Within GGA-PBEsol, a (100)-oriented surface of yttrium indium selenide Y4InSe3 in No. 139 (t_film = 11.6 Å) is found to have a work function of 3.38 eV.

A (101)-oriented surface of Nb-V-W compound Nb5VW4 in No. 123 (t_film = 6.3 Å) was studied in r²SCAN, where its work function equals 3.78 eV.

A 2D sheet of ReW2S4Se2 in No. 8 (1 ML) was studied in rVV10, where its cleaving energy equals 0.51 J m-2.

A neutral Sc vacancy defect (site 2 of 2) in scandium indium aluminum nitride Sc3InAl2N6 in No. 12 (36-atom supercell, referenced to the pure elements) was studied in HSE (remark: doubtful: it includes the strain energy of another functional's geometry), where its energy of formation equals 10.36 eV.

Zn2MnPN4 in Fmm2 was studied in SOGGA, where its largest local magnetic moment (spin contribution) equals 3.490 Bohr magnetons.

Within GGA-PBEsol, a neutral Se vacancy defect (site 2 of 2) in Sc4SiSe3 in No. 139 (32 atoms per supercell) is found to have a density of states within about 0.4 eV of the Fermi energy of 0.426 states/eV per atom.

Within r²SCAN, a (100)-oriented surface of tantalum cobalt silicide Ta2CoSi2 in No. 12 (t_film = 12.6 Å) is found to have a work function of 4.31 eV.

Neutral Zn on the La site in Ba-La-Zn compound BaLa2Zn3 in No. 123 (24 atoms per supercell) was studied in BEEF-vdW, where its density of states within about 0.4 eV of the Fermi energy equals 0.969 states/eV per atom.

Within HSE, a (010)-oriented surface of Nb-W-Mo compound NbW2Mo in No. 71 (t_film = 4.5 Å) is found to have a density of states within about 0.2 eV of the Fermi energy of 0.851 states/eV per atom.

Within PBEsol+DMFT, CoPt3Ni4 in C2 is found to have a theoretical bandgap energy of 0.00 eV.

Within r²SCAN, the yttrium copper silicide Y3Cu4Si2 in No. 12 is found to have a minimum distance between any two atoms of 2.371 angstrom.

Within GGA-PBEsol, a (110)-oriented surface of strontium niobium oxide Sr2Nb2O7 in No. 12 (t_film = 11.2 Å) is found to have a γ_surf of 0.56 J m-2.

Within rev-vdW-DF2, ZrHfSbAs (11-20) in No. 187 (t_film = 9.7 Å) is found to have a work function of 4.17 eV.

PdZn8 in I4/mmm was studied in r²SCAN, where its enthalpy of formation equals -0.14 eV per atom.

Within HSE, a Cl atom occupying a Te lattice site (6-fold site) in GeAs2Te4 in No. 166 (1-in-16 replacement) is found to have a theoretical max. energy gap near E_F of 0.536 eV and a theoretical electronic gap between occupied and empty levels of 0.000 eV.

A (100)-oriented surface of barium strontium iron oxide Ba2SrFeO6 in No. 87 (t_film = 8.8 Å) was studied in HSE (remark: doubtful: it includes the strain energy of another functional's geometry), where its γ_surf equals 0.78 J m-2.

ordered Si1.5Ge0.5C in No. 3 was studied in r²SCAN, where its unit-cell edge length a equals 4.735 angstrom, its lattice parameter b equals 4.773 angstrom and its lattice parameter c equals 7.464 angstrom.

A neutral H interstitial in Zr-In compound Zr2In in No. 194 (Zr-rich case, periodic cell with 36 atoms) was studied in GGA-PBEsol, where its energy of formation equals -0.46 eV.

The (100) surface of Y2Sb in P4/nmm (6.6 Å film) was studied in HISS+SOC (remark: doubtful: it includes the strain energy of another functional's geometry), where its γ_surf equals 0.98 J m-2.

Within rev-vdW-DF2, a 2D sheet of SnGeS2Se2 in No. 11 (number of layers: 2) is found to have a reciprocal of the direction-averaged inverse hole effective mass of 0.407 mₑ.

Within HISS, the Ag-Zn-In compound Ag3ZnIn3 in No. 194 is found to have a density of states within about 0.4 eV of the Fermi energy of 0.292 states/eV per atom.

A 2D sheet of zirconium vanadium tin selenide ZrVSnSe6 in No. 8 (number of layers: 2) was studied in DFT-LDA, where its density of states within about 0.2 eV of the Fermi energy equals 0.503 states/eV per atom and its largest local magnetic moment (spin contribution) equals 1.001 Bohr magnetons.

Within HSE, neutral Pb on the Sn site (next to 6 S) in SnPb3S3Se in No. 8 (48-atom supercell, referenced to the pure elements) (remark: doubtful: it includes the strain energy of another functional's geometry) is found to have an energy of formation of -0.42 eV.

La5Ga2 in C2/c was studied in HSE, where its density of states within about 0.4 eV of the Fermi energy equals 0.875 states/eV per atom.